First-principles data

## hydroxylated bixbyite In2O3(111), with 3.4 bridging OH per nm², band of the Hf-O stretch of OH bonded to Hf and In (mixed with the In-O stretch of OH bonded to Hf and In; skeletal bend at In bonded to six O; one mode per cell) at the reacting site after the step O-H* + HfCl4 → O-HfCl3* + HCl, 1.8 nm² cell
rev-vdW-DF2 results
remark: such values missed their lab check in r2SCAN+rVV10; noisy force constants; the product may have lower forms
harmonic frequency: 404 1/cm

## 4H-SiC, native carbon interstitial adjacent to boron replacing silicon, 4H polytype, charge +1, Cs symmetry, local vibrational mode: the 4th highest of 5, mostly of atoms other than the defect's C and B, in a phonon gap
r²SCAN results
remark: its lab check passed, but had no case like this
harmonic vibrational frequency: 706 1/cm

## H-saturated Si0.5Ge0.5(100)-(2×1) with one H per dimerized surface atom, band of the bend of GeH bonded to three Si (2 modes per cell), in-plane cell area of 1.2 nm²
GGA-PBEsol results
remark: one random arrangement of the alloy
intensity-weighted mean harmonic frequency: 542 1/cm

## GaN(0001) with Ga on-top site coverages θ(OH) = 0.75 and θ(H2O) = 0.25, band of the torsion of OH2 bonded to Ga (mixed with the bend of OH bonded to Ga; the highest in wavenumber of 3 such; one mode per cell), in-plane cell area of 1.0 nm²
GGA-PBEsol results
remark: the slab has an unscreened polarization field
harmonic frequency: 910 1/cm

## β-Si3N4(0001) with 6.0 NH2/nm² and 6.0 NH/nm², band of the scissor of NH2 bonded to N (mixed with the wag of NH2 bonded to N; one mode per cell) at the reacting site after the step N-MoF5* + N2H4 → N-MoF4(NHNH2)* + HF (earlier: MoF6 binds at N-H and loses F as HF; one surface proton had also moved), in-plane cell area of 1.5 nm²
GGA-PBEsol results
remark: such values missed their lab check in r2SCAN+rVV10; the product may have lower forms
harmonic frequency: 1544 1/cm

## α-cristobalite SiO2(101) surface with 4.9 single silanol groups per nm², band of the symmetric C-H stretch of CH3 bonded to N (2 modes per cell) at the reacting site after the step O-H* + SiMe2(NMe2)2 → O-SiMe2(NMe2)* + HNMe2, in-plane cell area of 1.6 nm²
GGA-PBEsol results
remark: such values missed their lab check in r2SCAN+rVV10; the product may have lower forms
intensity-weighted mean harmonic frequency: 2912 1/cm

## wurtzite AlN (space group P63mc, No. 186), hydrogen at an interstitial site adjacent to a vacant nitrogen site, charge 0, Cs symmetry, local vibrational mode: the highest of 3, an asymmetric Al-H-Al stretch
HSE06 at r2SCAN's lattice results
remark: rough, as the stretch pulls hard on its neighbours
harmonic vibrational frequency: 2179 1/cm

## unpassivated Si(100) reconstructed into asymmetric dimers with p(2×2) periodicity, band of the rock of CH3 bonded to Si (mixed with the antisymmetric Si-C stretch of CH3 bonded to Si; the 2nd highest in wavenumber of 3 such; 2 modes per cell) at the reacting site after the step SiMe3Cl → SiMe3* + Cl*, in-plane cell area of 1.2 nm²
rev-vdW-DF2 results
remark: the product may have lower forms
intensity-weighted mean harmonic frequency: 726 1/cm